(2×1) Si(100) with F on every dimer atom, one each, etch step (*Ge)SiF3 + F2(g) → *GeF + SiF4(g) (F2 breaking the last Si-Ge back bond; once the site has reacted with 2 F2; Ge in place of three of the site's Si neighbours), 1.18 nm² cell
functional: RPBE//r2SCAN+rVV10
remark: not checked against measurements
adsorption energy of the unreacted molecule (negative = exothermic): 0.11 eV
reaction energy from the separated reactants to the separated products: -7.04 eV